Calculated properties

compound; symmetry; system; functional; remark; E_vac − E_VBM [eV]
monoclinic ordered InCl₀.₆I₀.₄; No. 12; (010) surface, slab thickness = 9.5 Å; DFT (LDA); -; 5.21
ordered GaTe₀.₅S₀.₅; -; two-dimensional structure; DFT-r2SCAN; doubtful; 5.08